Task: estimate the r²SCAN result for fcc Ir symmetric tilt Σ5 (310)/[001] GB with B solute (one solute atom per 0.94 nm²) (remark: not checked against measurements).
Answer: E(solute at its most stable site on either fracture surface) − E(solute on an interstitial site in bulk Ir) -2.36 eV